* anatase (titania), substitutional Fe impurity at the Ti site, charge +2, spin 2, about Cs symmetry, nucleus: Ti with 6 O at 1.89 to 2.03 Å, 3.02 Å from the atom with the most spin: DD-PBE0 on HSE06 geometries (remark: hardly checked against measurements for such a metal; a lower, rearranged state exists) A_iso(⁴⁷Ti) -1.37 MHz, titanium-47 axial hyperfine parameter b, defined by A∥ = a + 2b -0.23 MHz